DFT results

crystal; symmetry; case; theory; remark; result
tetragonal MoNbSi4; P4/mmm; -; r²SCAN; -; net magnetic moment μ 0.00 μ_B/atom
hexagonal GaCu2Ca; P63/mmc; -; r²SCAN; -; atomic volume 18.8 Å³/atom
rhombohedral In6Cu3TlGeTe13; R3; (2-1-13) facet; r²SCAN+rVV10; may be polar; surface energy per unit area 0.47 J/m^2
tetragonal Pt2BaB2; I4/mmm; (100) facet; DFT-LDA; -; surface energy per unit area 1.09 J/m^2
rhombohedral SnTiCl6; R3; (10-17) facet; r²SCAN+rVV10; -; surface energy per unit area 0.28 J/m^2
KLaHgTe3; Pnma; temperature: 300; Boltzmann equation in PET-MAD, on a structure that the potential relaxed and DFT didn't; -; "direction-averaged lattice thermal conductivity at 300 K from the phonon BTE with a machine-learning interatomic potential 0.47 W m-1 K-1; maximum directional lattice thermal conductivity κ_lat at T = 300 K (BTE with MLIP force constants) 0.75 W m-1 K-1; Boltzmann-transport lattice thermal conductivity κ_l along the poorest-conducting direction at 300 K from a machine-learned force field 0.22 W m-1 K-1; κ_ph anisotropy ratio (max/min, 300 K, MLFF + BTE) 3.37; κ_L,avg (300 K, isotopically pure, BTE, MLIP) 0.47 W m-1 K-1; phonon ⟨Γ/ω⟩ at 300 K (MLIP, BTE) 5.12 %"
rhombohedral LaNa6Sb3; R-3m; -; HSE; -; computed band gap 0.60 eV
zinc-blende BeTe; -; temperature: 300; Boltzmann equation in r²SCAN+rVV10; -; "average κ_lat (r2SCAN+vdW, 300 K) 83.4 W m-1 K-1; lowest directional κ_L at 300 K (r2SCAN, phonon BTE) 83.42 W m-1 K-1; lattice thermal conductivity anisotropy ratio κ_max/κ_min at 300 K (BTE, r2SCAN) 1.00; mean relative phonon linewidth at 300 K (BTE, r2SCAN) 0.20 %; off-diagonal share of the lattice thermal conductivity at 300 K from r2SCAN Boltzmann transport 0.26 %"